Within HSE06@PBE, Zn5S3Se2 (Cm) is found to have a calculated largest gap near E_F of 2.341 eV and a calculated E_gap (HOMO-LUMO) of 2.341 eV.
Cs2LiGaH5F (Cm) was studied in DFT-PBEsol, where its K_0 equals 15 GPa.
Ti2SnSi3O12 (P1) was studied in WC (remark: doubtful: it includes the strain energy of another functional's geometry), where its ΔH_mix relative to TiSiO₄ (P2) and SnSiO₄ (P2) equals -2.194 meV per atom.
TiSiC₂ (P3m1) was studied in DFT-PBEsol, where its cell volume per atom equals 11.5 Å3/atom.
Within DFT (LDA), substitutional As on the Si site in ordered Ge₀.₈₇₅Si₀.₁₂₅ (R3) (1 in 4) is found to have an energy of substitution of 0.06 eV.
Within DFT-r2SCAN, the (110) surface of B2 AlNi (Pm-3m) (16.4 Å film) (remark: doubtful: it includes the strain energy of another functional's geometry) is found to have a surface energy σ of 1.78 J m⁻².
Within DFT-PBE, the (110) surface plane of IrMoO₅ (Amm2) (6.8 Å film) is found to have a workfunction of 6.38 eV.
A free-standing 2D crystal of HfSeTe (P3m1) (1 layer) was studied in DFT-PBEsol, where its workfunction equals 4.84 eV.
A neutral Ti vacancy defect (site 2 of 3) in ordered TiGe₀.₇₅Si₁.₂₅ (C2) (36-atom cell) was studied in DFT-r2SCAN, where its average outward displacement of the defect's nearest neighbors equals -0.033 Å and its max. displacement of host atoms equals 0.193 Å.
CoPdGe₂ (P2₁) was studied in DFT-PBE (remark: doubtful: it includes the strain energy of another functional's geometry), where its ΔH_f equals -0.11 eV/atom.
Within Stillinger-Weber (force field), the (110) surface plane of sphalerite (zinc sulphide) (17.1 Å film) is found to have a surface energy σ of 1.19 J m⁻².
The (110) surface plane of cubic mercuric telluride (F-43m) (7.1 Å film) was studied in DFT-PBEsol, where its conduction band minimum below the vacuum level equals 4.33 eV. Measurements on HgTe (F-43m) find an electron affinity of 5.5 eV.
Within rev-vdW-DF2, a free-standing 2D crystal of CdI2-type cobalt dioxide (1 layer) is found to have a workfunction of 7.95 eV.
SnGeS2 (Pmc21) was studied in DFT-r2SCAN (remark: doubtful), where its electron band mass equals 0.35 mₑ.
Within HSE06@PBE, the (100) surface of Ga2PAs (P-4m2) (17.7 Å film) is found to have a calculated lowest direct bandgap of 1.964 eV. In experiments on GaP0.5As0.5 (alloy, F-43m), the smallest direct gap is 2.04 eV (polycrystal, 1e+17 carriers per cm³, 300 K, electroreflectance).
Within DFT-PBEsol, ordered YIn₀.₅Ga₁.₅N₃ (P31m) is found to have a crystal density of 5.732 g cm⁻³, an average nearest-neighbour interatomic distance of 2.009 Å, a unit-cell edge length a of 5.946 Å, a c-axis length of 5.544 Å, a mean interatomic distance between indium and its 4 nearest neighbouring atoms of 2.113 Å and a mean interatomic distance between yttrium and its 4 nearest neighbouring atoms of 2.200 Å.
WGeSi (I4mm) was studied in PET-OMAD-S (machine-learned potential), where its lowest q = 0 optical phonon frequency ν_opt (minus sign if imaginary) equals 183.7 cm-1.
Substitutional N on the O site (next to 1 Ir and 2 Pt) in IrPtO₄ (P-42₁m) (1 in 16) was studied in SevenNet-0 (machine-learned potential), where its energy of substitution equals 2.73 eV.
The (110) surface of chalcopyrite CuAlS2 (I-42d) (7.6 Å film) was studied in HSEsol, where its conduction band minimum below the vacuum level equals 3.56 eV.
Within DFT-PBEsol, the (11-20) surface plane of Pb₃CdS₄ (R-3m) (6.1 Å film) is found to have a valence band maximum below the vacuum level of 4.75 eV.
Within PET-OMat-S+D3(BJ) (machine-learned potential), a free-standing 2D crystal of BiNbS₂Se₂ (Pm) (3 layers) is found to have a cleavage energy E_cl of 0.38 J m⁻².
Within DFT-PBEsol, a slab model of the (001) surface of Co₂GaAs (about 9 Å thick (on the ordered crystal's own axes), with Fe for the outermost Co) is found to have a calculated band-gap energy of 0.00 eV.
The (110) surface plane of thortveitite-type indium disilicate (10.3 Å film) was studied in PBE+D3(BJ), where its calculated band-gap energy equals 2.07 eV.
Within DFT-PBEsol, NaTl (sodium thallide) (Fd-3m) is found to have a ΔH_f of -0.14 eV/atom. Measurements on it find a formation enthalpy of -33.08 kJ/mol (298 K).